First-principles data

* monoclinic As₂Se₃(010) contacted by cubic HoTl(110): r2SCAN+rVV10 with HSE06 band edges (remark: this method failed a lab check: a barrier's change between two metals on one substrate; 4f levels left out) electron barrier 1.14 eV, hole barrier 0.827 eV
* TiC(100)/single-layer arsenene junction: r2SCAN+rVV10 with HSE06 band edges (remark: this method failed a lab check: a barrier's change between two contacts, against spectra) electron barrier 0.706 eV, hole barrier 1.40 eV
* cubic Ge(111) contacted by MAX-phase Ti₂AlN(0001): r2SCAN+rVV10 with HSE06 band edges (remark: this method failed a lab check: a barrier's change between two metals on one substrate) electron barrier 0.732 eV, hole barrier -0.0611 eV
* rhombohedral MnTiO₃(0001) contacted by fcc Rh(111): r2SCAN+rVV10 with HSE06 band edges (remark: this method failed a lab check: a barrier's change between two metals on one substrate) electron barrier 1.52 eV, hole barrier 1.83 eV
* Im-3m Ta(110) on P63/mmc BN(0001): r2SCAN+rVV10 with HSE06 band edges (remark: this method failed a lab check: a barrier's change between two metals on one substrate) electron barrier 2.37 eV, hole barrier 3.14 eV
* monoclinic GeS₂(001) contacted by fcc Cu(111): r2SCAN+rVV10 with HSE06 band edges (remark: this method failed a lab check: a barrier's change between two metals on one substrate) electron barrier 1.45 eV, hole barrier 2.00 eV
* Ta on CdSe(0001): r2SCAN with HSE06 band edges (remark: this method failed a lab check: a barrier's change between two contacts on one III–V crystal; this method failed a lab check: a barrier's change between two nitrides or other such compounds on Si or Ge) electron barrier -0.459 eV, hole barrier 1.87 eV
* cubic Si(110) contacted by tetragonal Ni₃P(110): r2SCAN+rVV10 with HSE06 band edges (remark: this method failed a lab check: a barrier's change between two metals on one substrate) electron barrier 0.538 eV, hole barrier 0.578 eV